Calculated properties

Calculations on KBa3Nb4O12 (space group P4/mmm) with PBEsol+DMFT yield a largest long-lived d-shell local moment in the paramagnetic state of 0.117 μB and a max. instantaneous d moment of 1.451 μB.
With r²SCAN, we obtain for orthorhombic CaYIr2Ga (space group No. 44) a volume per atom of 20.2 Å³/atom.
Calculations on a (010) thin film of FePd5 (about 11 Å thick) with PBEsol+DMFT yield a calculated E_g of 0.00 eV.
With HSE06, we obtain for Ge substituting for P (site 1 of 7) in Ga7AlP7As (space group Cm) (1 in 14) a calculated maximum gap around the Fermi energy of 1.279 eV and a calculated energy gap between occupied and unoccupied states of 0.000 eV.
With SevenNet-l3i5 (machine-learned potential), we obtain for orthorhombic Ti2Ir2SiGe (space group No. 31) an enthalpy of formation of -0.88 eV per atom.
With HSE06, we obtain for hexagonal SiO2 (space group No. 182) a calculated maximum gap around the Fermi energy of 7.317 eV and a calculated energy gap between occupied and unoccupied states of 7.317 eV. In the lab, SiO2 (amorphous, fused silica) shows a band gap of 8.9 eV.
With optB88-vdW, we obtain for the (010) orthorhombic Pd4Au3 surface (space group No. 71) (9.9 Å film) a density of states N(E) averaged over approximately E_F ± 0.2 eV of 1.265 states/eV per atom.
With r²SCAN, we obtain for the (100) surface of Hf2Ti4In3 (space group C2/m) (6.9 Å film) a density of states N(E) averaged over approximately E_F ± 0.2 eV of 1.028 states/eV per atom.
Calculations on tetragonal Ta3TiMo2Pt2 (space group No. 107) with PET-OMAD-S (machine-learned potential) yield a volume per atom of 16.1 Å³/atom.
Calculations on Li substituting for Fe in MnFe2Si (space group Fm-3m) (1 in 16) with PET-OMat-S (machine-learned potential) yield a substitution energy of 0.73 eV.
Calculations on a neutral Mo vacancy defect in tetragonal VRuMo2O10 (space group No. 75) (28-atom cell) with PBEsol yield a density of states N(E) averaged over approximately E_F ± 0.4 eV of 0.218 states/eV per atom, a spin polarisation of the electronic states near the Fermi level of 33.44 %, a cell spin magnetic moment of 1.33 μB and a maximum local spin moment of 0.226 μB.
With r²SCAN+rVV10, we obtain for trigonal Ni6Cu3Sn2Sb (space group No. 164) a density of states N(E) averaged over approximately E_F ± 0.4 eV of 0.519 states/eV per atom.
Calculations on Ti substituting for Y in Y2ScTe2 (space group P4/mbm) (1 in 12) with r²SCAN yield a unit-cell edge length a of 8.073 angstrom, a c-axis length of 4.008 angstrom, a mean dopant-site bond length (CN = 6) of 3.011 angstrom and a volume change per atom of -1.737 %.
Calculations on a (11-20) thin film of In2Ga2P3As (about 10 Å thick (on the ordered crystal's own axes), with N for the outermost As) with r²SCAN yield an electron affinity χ of 3.86 eV.
Calculations on the (010) monoclinic KCNSe surface (space group No. 14) (7.5 Å film) with r²SCAN yield an electron affinity χ of 1.29 eV.
With r²SCAN+D3(BJ)-ATM, we obtain for the (110) monoclinic La3AgO6 surface (space group No. 10) (12.7 Å film) an electron affinity χ of 4.20 eV.
With mBEEF, we obtain for orthorhombic Cu2In3GaTe8 (space group No. 22) a calculated E_g of 0.00 eV.
Calculations on the (001) triclinic Ba2Sr2Ca3 surface (space group No. 2) (17.4 Å film) with PBEsol yield a calculated E_g of 0.00 eV.
With vdW-DF3-opt1, we obtain for Ru2Al3 (space group I4/mmm) a density of states N(E) averaged over approximately E_F ± 0.4 eV of 0.333 states/eV per atom.
With r²SCAN, we obtain for the (110) tetragonal CaY2Cu surface (space group No. 123) (12.4 Å film) a density of states N(E) averaged over approximately E_F ± 0.2 eV of 0.906 states/eV per atom.
With PBEsol, we obtain for orthorhombic Sc6Au5Ag (space group No. 65) a bulk modulus of 111 GPa.
Calculations on orthorhombic Zn3HgSe2Te2 (space group No. 38) with HSE06 yield a volume per atom of 27.5 Å³/atom.
With SCAN, we obtain for monoclinic Cs4RhO4 (space group No. 12) a net magnetic moment μ of 0.33 μ_B/atom.
Calculations on trigonal PtPd2Te3Se3 (space group No. 156) with PET-OMat-S (machine-learned potential) yield a softest optical mode frequency at q = 0 (negative if unstable) of 25.68 cm^-1.